At the PBE+D3 level, LiSbTe2 (space group #166) shows an average volume per atom of 27.9 A^3/atom.
At the SevenNet-l3i5 (machine-learned potential) level, Pd6ZnBBi (space group P-6) shows an average volume per atom of 15.3 A^3/atom.